DFT results

TaCuF6 (space group I4/m, tetragonal) by r2SCAN → energy separation between the two highest valence bands 0.00 eV
Na2HPO4 (space group P21) by r2SCAN → energy separation between the two highest valence bands 0.00 eV
PdLiRbF6 (space group P312, trigonal) by r2SCAN → energy separation between the two highest valence bands 0.00 eV
PaIn2NaBr8 (space group P2/m, monoclinic) by r²SCAN+rVV10 → energy separation between the two highest valence bands 0.38 eV
CH3Cl3Te (space group P21/c, monoclinic) by r²SCAN+rVV10 → energy separation between the two highest valence bands 0.07 eV
MoRbCsO4 (space group P21/m, monoclinic) by r2SCAN → energy separation between the two highest valence bands 0.00 eV
C16H15BrN2O2 (space group Cc, monoclinic) by r²SCAN+rVV10 → energy separation between the two highest valence bands 0.01 eV
Li6YB3O9 (space group P21/c, monoclinic) by r2SCAN → energy separation between the two highest valence bands 0.03 eV
RbI3 (space group Pnma, orthorhombic) by r²SCAN+rVV10 → energy separation between the two highest valence bands 0.00 eV
CdSO3 (space group R-3, rhombohedral) by r2SCAN → energy separation between the two highest valence bands 0.00 eV
V2SnCaO8 (space group C2/m, monoclinic) by r2SCAN → energy separation between the two highest valence bands 0.13 eV
Fr2NaScCl6 (space group Fm-3m) by r²SCAN+rVV10 → energy separation between the two highest valence bands 0.00 eV